r2SCAN predicts that cubic perovskite CsCdF3 (Pm-3m, No. 221) (-1% biaxial strain in the (001) plane) (remark: doubtful) has a directionally averaged hole effective mass (harmonic mean) of 1.044 m₀. revPBE predicts that O3-NaRhO2 (-3% biaxial strain in the (0001) plane) has a directionally averaged hole effective mass (harmonic mean) of 3.437 m₀, a ΔE vs. the undeformed cell of 18.62 meV atom⁻¹ and an average in-plane normal stress (+ tensile, − compressive) of -8.627 GPa. PBE gives rocksalt NaF (-2% uniaxial strain along [110]) a directionally averaged hole effective mass (harmonic mean) of 2.447 m₀, a ΔE vs. the undeformed cell of 1.119 meV atom⁻¹ and a σ (uniaxial, tension positive) of -1.458 GPa. r²SCAN+D3(BJ) gives Na3AgBr4 (Pm-3m, No. 221) (remark: doubtful) a directionally averaged hole effective mass (harmonic mean) of 0.595 m₀. LDA predicts that MgZn2O3 (I4/mmm, No. 139) (-1.5% uniaxial strain along [001]) (remark: doubtful) has a directionally averaged hole effective mass (harmonic mean) of 1.075 m₀. PBEsol predicts that zincblende SiC (-3% uniaxial strain along [001]) has a directionally averaged hole effective mass (harmonic mean) of 0.489 m₀, a ΔE vs. the undeformed cell of 9.364 meV atom⁻¹ and a σ (uniaxial, tension positive) of -8.941 GPa. Experimentally, unstrained SiC (3C, F-43m) has a hole mass of 0.45 m_e. r²SCAN+D3(BJ) gives argutite (GeO2) (at 1.5 GPa) a directionally averaged hole effective mass (harmonic mean) of 1.284 m₀. PBEsol predicts that Sr3PbSe4 (Pm-3m) has a directionally averaged hole effective mass (harmonic mean) of 0.147 m₀, a shear modulus (VRH average) of 27.54 GPa, an E_VRH of 69.08 GPa, a highest phonon frequency at q = 0 for the cell used in the calculation of 151.6 cm-1, a Poisson's ratio (Hill) of 0.254 and a longitudinal wave velocity of the polycrystalline aggregate of 3.885 km/s. r²SCAN+D3(BJ) gives NaCl-type KH a directionally averaged hole effective mass (harmonic mean) of 1.242 m₀. r2SCAN gives hexagonal La2O2S (+2.4% biaxial strain in the (0001) plane, other dimensions held) a directionally averaged hole effective mass (harmonic mean) of 1.759 m₀, a ΔE vs. the undeformed cell of 15.67 meV atom⁻¹ and an average in-plane normal stress (+ tensile, − compressive) of 5.128 GPa. PW91 gives α-GeTe (-2% biaxial strain in the (0001) plane) a directionally averaged hole effective mass (harmonic mean) of 0.190 m₀, a ΔE vs. the undeformed cell of 6.469 meV atom⁻¹ and an average in-plane normal stress (+ tensile, − compressive) of -1.854 GPa. As measured, GeTe (R3m) has a hole mass of 0.3 m_e (2e+20 carriers per cm³, density-of-states). PBEsol predicts that Ca2AsBr (R-3m, No. 166) has a directionally averaged hole effective mass (harmonic mean) of 0.542 m₀, a shear modulus (VRH average) of 21.20 GPa, an E_VRH of 52.90 GPa, an elastic stiffness constant C11 of 71.61 GPa and an elastic stiffness constant C12 of 22.18 GPa. PBE+D3 predicts that B3 AlP (-0.5% biaxial strain in the (001) plane) has a directionally averaged hole effective mass (harmonic mean) of 0.353 m₀, a ΔE vs. the undeformed cell of 0.412 meV atom⁻¹ and an average in-plane normal stress (+ tensile, − compressive) of -0.643 GPa. revPBE predicts that zincblende InP has a directionally averaged hole effective mass (harmonic mean) of 0.087 m₀. In the lab, InP (F-43m) shows a hole mass of 0.64 m_e. PBEsol gives MgZn3Se4 (I-42m) a directionally averaged hole effective mass (harmonic mean) of 0.279 m₀, a shear modulus (VRH average) of 23.77 GPa, an E_VRH of 63.02 GPa, an elastic stiffness constant C11 of 79.91 GPa and an elastic stiffness constant C12 of 50.34 GPa. r2SCAN predicts that rocksalt CaO (Fm-3m, No. 225) (+3.6% biaxial strain in the (001) plane, other dimensions held) has a directionally averaged hole effective mass (harmonic mean) of 0.907 m₀, a ΔE vs. the undeformed cell of 27.35 meV atom⁻¹ and an average in-plane normal stress (+ tensile, − compressive) of 8.275 GPa. r2SCAN gives YAlN2 (P3m1, No. 156) (-1.5% biaxial strain in the (0001) plane) a directionally averaged hole effective mass (harmonic mean) of 1.403 m₀. PBEsol gives zincblende CdS (F-43m, No. 216) (-1.2% biaxial strain in the (001) plane) a directionally averaged hole effective mass (harmonic mean) of 0.262 m₀, a shear modulus (VRH average) of 17.15 GPa, an E_VRH of 47.17 GPa, a ΔE vs. the undeformed cell of 1.104 meV atom⁻¹ and an average in-plane normal stress (+ tensile, − compressive) of -0.545 GPa. Measurements on unstrained CdS (P63mc) find a Young's modulus of 42 GPa. Measurements on unstrained CdS (hexagonal, P63mc) find a shear modulus of 15 GPa (polycrystal, 293 K). Measurements on unstrained CdS (phase not stated) find a hole mass of 0.8 m_e (weighted average). PBEsol gives wurtzite BP (+1.6% biaxial strain in the (11-20) plane) a directionally averaged hole effective mass (harmonic mean) of 0.361 m₀, a shear modulus (VRH average) of 157.5 GPa, an E_VRH of 351.1 GPa, a ΔE vs. the undeformed cell of 8.098 meV atom⁻¹ and an average in-plane normal stress (+ tensile, − compressive) of 6.886 GPa. As measured, unstrained BP (F-43m) has a shear modulus of 136 GPa and a Young's modulus of 324 GPa. PBE+D3 predicts that LiInO2 (I4_1/amd, No. 141) (+2% biaxial strain in the (001) plane, other dimensions held) (remark: doubtful) has a directionally averaged hole effective mass (harmonic mean) of 1.642 m₀. rev-vdW-DF2 predicts that Mg3PbSe4 (P-43m, No. 215) (on the lattice of Mg3HgSe4) has a directionally averaged hole effective mass (harmonic mean) of 0.637 m₀. SCAN gives ZnSiN2 (P3m1) (at 1.5 GPa) a directionally averaged hole effective mass (harmonic mean) of 0.736 m₀. WC gives hexagonal Li3P (P6_3/mmc, No. 194) (+1.5% biaxial strain in the (11-20) plane, other dimensions held) a directionally averaged hole effective mass (harmonic mean) of 0.600 m₀. AM05 gives In2AlN3 (P3m1, No. 156) a directionally averaged hole effective mass (harmonic mean) of 0.172 m₀.